Calculated properties

| compound | case | theory | remark | result |
|---|---|---|---|---|
| freestanding (110)-oriented Hf0.5Zr0.5O2 thin film 8 cation layers thick, cut from the ferroelectric orthorhombic Pca2_1 phase | polar axis [001], Hf planes alternating with Zr planes, O → 2 F substitution at a coverage of 1 per 37 Å² on each surface | HSE06 on r2SCAN+rVV10 geometries | not checked against measurements; the k-mesh can miss a band edge | ionisation energy I (mean of top and bottom faces) 8.95 eV; mean electron affinity of the two faces 3.35 eV; calculated band-gap energy (counting any surface states) 5.6 eV |
| freestanding (101)-oriented ZrO2 thin film 8 cation layers thick, cut from the ferroelectric orthorhombic Pca2_1 phase | polar c axis, coverage of 5 H2O per 37 Å² on each face | one-shot HSE06 on r2SCAN+rVV10 orbitals and geometries | this method missed its lab check; it may have no barrier to the lower form; some molecules are loosely bound and turn easily; sensitive to the arrangement of H; only metastable; the k-mesh can miss a band edge | E_vac − E_VBM(bulk) at the positive polar surface 5.35 eV; bulk-referenced ionization potential of the negatively polarized surface 8.93 eV |
| a free-standing (110) film of 3 cation layers cut from polar orthorhombic (Pmn21) HfO2 | indexed on a 3.4 × 5.1 × 3.8 Å cell, bare | r2SCAN+rVV10 | the same calculation in HSE06 missed its lab check; the k-mesh can miss a band edge | ionisation energy I from bulk Ev (mean of top and bottom faces) 7.15 eV |